First-principles data

When BAlAsSb(112̄0) (R3m) (thickness t = 5.8 Å) is calculated with RPBE (remark: doubtful: it includes the strain energy of another functional's geometry), the γ_surf is 0.60 J m⁻².
When Mg₃Au(0001) (P6₃/mmc) (thickness t = 12.7 Å) is calculated with PBE (remark: doubtful: it includes the strain energy of another functional's geometry), the γ_surf is 0.86 J m⁻².
We ran PBE on magnesium metagermanate ilmenite(0001) (thickness t = 9.3 Å) and found that its γ_surf is 0.89 J m⁻².
When the (110) surface of xenotime YPO4 (I41/amd) (7.3 Å film) is calculated with r²SCAN+rVV10, the γ_surf is 1.24 J m⁻².